Computed values

## clean (111) facet of Cu, reaction [C6H5N]H* + RuO4 → [C6H5N]ORuO2(OH)* at a full inhibitor layer of aniline (bound by aniline → C6H6N* + ½ H2; 5.4 per nm²), less one molecule per cell,, slab cell with a surface area of 1.48 nm²
r2SCAN+rVV10 results
Bader charge of the reacting C atom at the transition state: 0.03 e
Bader charge of the reacting H atom at the transition state: 0.26 e

## α-cristobalite SiO2(101) with 4.9 single silanols per nm², reaction O-SiMe2(NMe2)* + H → O-SiMe(NMe2)(CH2)* + H2 (hydrogen abstraction by a radical; following O-H* + SiMe2(NMe2)2 → O-SiMe2(NMe2)* + HNMe2; the grafted Si is bonded to one O of the surface), 1.63 nm² cell
r2SCAN+rVV10 results
Bader charge of the reacting C atom at the transition state: -0.83 e

## amorphous Si3N4 with 4.3 NH2 and 4.3 NH per nm², reaction [C6H4S]H* + RuO4 → [C6H4S]ORuO2(OH)* at a full inhibitor layer of benzenethiol (bound by PhSH + NH2* → C6H5S* + NH3; 3.4 per nm²), 1.16 nm² cell
r2SCAN+rVV10 results
remark: one patch of a glass that a learned potential made; the slab has a lower form
Bader charge of the reacting C atom at the transition state: 0.05 e
Bader charge of the reacting H atom at the transition state: 0.23 e

## clean (0001) facet of Ru, reaction RuCpEt(CO)2 → Ru(C5H5)Et(CO)* + CO* (RuCpEt(CO)2 = dicarbonyl(cyclopentadienyl)(ethyl)ruthenium) at a full inhibitor layer of bis(dimethylamino)dimethylsilane (bound by SiMe2(NMe2)2 → SiC6H17N2* + ½ H2; 1.9 per nm²), slab cell with a surface area of 1.57 nm²
r2SCAN+rVV10 results
remark: an unconfirmed saddle; the inhibitors move aside, over an unknown barrier
Bader charge of the reacting C atom at the transition state: 0.54 e

## bare Mo(110), reaction SiPh(OMe)3 → C9H13O3Si* + H* (by C-H scission; SiPh(OMe)3 = trimethoxy(phenyl)silane), 1.12 nm² cell
r2SCAN+rVV10 results
remark: crowded by its periodic images
Bader charge of the reacting C atom at the transition state: 0.24 e
Bader charge of the reacting H atom at the transition state: -0.13 e

## TiN(100) (clean surface), reaction pyridine → C5H4N* + H* (by C-H scission, on the surface's metal atoms), slab cell with a surface area of 1.16 nm²
r2SCAN+rVV10 results
remark: its electronic state is in doubt
Bader charge of the reacting C atom at the transition state: 0.22 e
Bader charge of the reacting H atom at the transition state: -0.30 e

## bare W(110), reaction Ta(NtBu)(NMe2)3 → C10H26N4Ta* + H* (by C-H scission; Ta(NtBu)(NMe2)3 = (tert-butylimido)tris(dimethylamido)tantalum) at a full inhibitor layer of (dimethylamino)trimethylsilane (bound by SiMe3(NMe2) → SiC5H14N* + ½ H2; 2.0 per nm²), 1.48 nm² cell
r2SCAN+rVV10 results
remark: the inhibitors move aside, over an unknown barrier
Bader charge of the reacting C atom at the transition state: 0.14 e
Bader charge of the reacting H atom at the transition state: -0.14 e

## AlN(0001) surface terminated by NH₂ on three quarters of the top Al and by NH₃ on the remaining quarter, reaction N-H* + butanal → N-(butanal·H)*, slab cell with a surface area of 1.00 nm²
r2SCAN+rVV10 results
remark: the polar slab has an unscreened field
Bader charge of the reacting C atom at the transition state: 1.03 e
Bader charge of the reacting O atom at the transition state: -1.28 e

## 4H-SiC(000-1) with single-bilayer steps and hydrogen passivation everywhere but the reaction site, reaction SiH3CH3(g) → SiH2CH3* + H* (dissociative adsorption; SiH2CH3 goes to the C atom and H to the Si atom) at an atom of a step's edge and a top atom bonded to it (bare Si and bare C), lateral cell area of 2.62 nm²
r2SCAN+rVV10 results
Bader charge of the reacting C atom at the transition state: -2.78 e
Bader charge of the reacting H atom at the transition state: -0.78 e